First-principles data

Formula	Symmetry	Case	Functional	Remark	Result
SnN2	Pa-3	(001) surface, 7.6 Å film	HSE06	-	computed smallest valence-to-conduction band gap at the same k-point 1.542 eV
C15 HfCo2	Fd-3m	Pt substituting for Co, 1 in 16	MACE-MPA-0 (machine-learned potential)	-	energy of substitution -0.93 eV
Y2IrNi3Ga4	#21	Cu dopant on a Ni site (4-fold site), 1 in 9	HSE06	-	energy of substitution 0.57 eV
In7As3Sb4	C2/m	Si substituting for In (next to 1 As and 5 Sb), 1 in 21	rev-vdW-DF2	-	density of electronic states g(E) within roughly 0.4 eV on either side of the Fermi level 0.514 states/eV per atom
UWC2	#62	(001) surface, 5.5 Å film	r2SCAN+D3(BJ)	-	surface energy γ 3.54 J/m²
Ag2CuIn4	#12	(001) surface, 10.8 Å film	LDA	doubtful: it includes the strain energy of another functional's geometry	surface energy γ 0.81 J/m²
CaNi2O5	#59	Cu dopant on a Ni site, 1 in 8	vdW-DF-C09	doubtful: it includes the strain energy of another functional's geometry	energy of substitution 0.88 eV
ZrNiGe half-Heusler	-	(110) surface, 8.2 Å film	HSEsol+SOC	-	electron affinity 3.58 eV
Na3Ba3Sb2Bi	#189	-	PBEsol	-	average volume per atom 34.7 Å3/atom
Zr3Pt2PdZn3	#189	(10-10) surface, 12.4 Å film	LDA	-	computed VBM–CBM gap 0.00 eV
Y5AuTe4	I4/m	(001) surface, 9.1 Å film	HSEsol	doubtful: it includes the strain energy of another functional's geometry	surface energy γ 0.63 J/m²
Cu2HfS3	P21/m	(010) surface, 3.6 Å film	r2SCAN	-	surface energy γ 0.38 J/m²
Ti2Ru4PtAl3	R3m	(11-20) surface, 8.5 Å film	r2SCAN	-	mean nearest-neighbor separation 2.544 Å; separation of the film's two opposite outermost atomic planes 6.623 Å; shortest interatomic distance d_min 2.491 Å
W3Si5C8	#6	neutral vacancy on the C sublattice (site 6 of 8), 64-atom cell	r2SCAN	-	density of electronic states g(E) within roughly 0.4 eV on either side of the Fermi level 0.274 states/eV per atom
YbCu4Al8	Immm	neutral Cu-on-Al antisite (10-fold site), 26-atom cell	PBEsol+D3(BJ)	-	density of electronic states g(E) within roughly 0.4 eV on either side of the Fermi level 0.242 states/eV per atom
Fe2Co2PtNi	#164	-	EAM (force field)	-	G_VRH 67.44 GPa; modulus of elasticity (Hill average) 183.1 GPa; elastic stiffness coefficient c11 353.4 GPa; elastic stiffness coefficient c12 163.5 GPa; elastic stiffness coefficient c13 128.3 GPa; elastic stiffness coefficient c33 386.0 GPa
Sr2PdCuAs4	-	slab model of the (110) surface, about 8 Å thick (on the ordered crystal's own axes), with Pt for the outermost Pd	HSE06	-	work function φ 3.86 eV
BaMg6Sn2	P4/mmm	-	r2SCAN+SOC	-	density of electronic states g(E) within roughly 0.4 eV on either side of the Fermi level 0.297 states/eV per atom
Mg2TeSO8	#115	-	SCAN0	doubtful: it includes the strain energy of another functional's geometry	ΔE_mix vs. F-43m MgSO4 and F-43m MgTeO4 14.91 meV/atom
YScAuAg	#216	(110) surface, 9.8 Å film	HISS	-	density of electronic states g(E) within roughly 0.2 eV on either side of the Fermi level 0.623 states/eV per atom
Ga2SeS	#166	Cl dopant on a S site, 1 in 8	r2SCAN+rVV10	doubtful: the moment doesn't fit the electron count, so bands are partly filled on this k-mesh	computed widest gap in the density of states around EF 0.272 eV; computed ε(lowest unoccupied) − ε(highest occupied) 0.000 eV
V3CoGaSe8	R3m	neutral Se vacancy (next to 1 Ga and 3 V), 26-atom cell	PBEsol	-	mean radial displacement of the defect's first coordination shell (positive outward) -0.170 Å; displacement d_max of the most displaced host atom 0.807 Å
SrW4O12	#229	neutral H interstitial defect, 34-atom cell	MVS	doubtful: the cell's symmetry or starting geometry may have kept it from a lower structure	density of electronic states g(E) within roughly 0.4 eV on either side of the Fermi level 0.208 states/eV per atom
Ga2TeS	#10	-	SCAN	-	electron band mass 0.22 mₑ